[PET-OMAD-S (machine-learned potential)] Cd1 In1 Si1 Sn1 Sr4 in Cm: transverse wave speed cT in a polycrystalline solid = 2.026 km/s, θD from the mean sound velocity = 210.1 K
[MACE-MPA-0 (machine-learned potential)] Mo2 Nb6 Ta3 Ti1 in Immm: transverse wave speed cT in a polycrystalline solid = 1.559 km/s, θD from the mean sound velocity = 202.9 K
[PET-OMAD-S (machine-learned potential)] Al6 As1 P5 in C2: transverse wave speed cT in a polycrystalline solid = 3.991 km/s, θD from the mean sound velocity = 481.1 K
[PET-OMAD-S (machine-learned potential)] Cd5 Hg1 S3 Se2 Te1 in Cm: transverse wave speed cT in a polycrystalline solid = 1.610 km/s, θD from the mean sound velocity = 179.3 K